Computed values

Crystal & Symmetry & Method & Result & observed \\
\hline
ZrAgNi4 & F-43m & vdW-DF3-opt2 & D(E) averaged from about 0.2 eV below to about 0.2 eV above E$_F$ 0.658 states/eV per atom & - \\
cubic gallium arsenide & - & AFQMC & cohesive energy per atom 3.392 eV per atom & cohesive energy = 3.17 eV per atom (enthalpy of atomisation) \\